DFT results

Within TASK, a Ge monovacancy in the vicinity of the Si0.75Ge0.25(110)/SiO2 interface with Si0.75Ge0.25 epitaxially strained to Si (6.8 Å deep in Si0.75Ge0.25 from interface 1, site coordinated by 1 Ge and 3 Si) (remark: one site in one model; one charge is only metastable; a nearby site is lower; a lower state of another sort isn't counted; not converged with the cell's size; the same calculation in HSE06 missed its lab check) is found to have an E_t − E_v (+1/0), Si0.75Ge0.25 of -0.47 eV.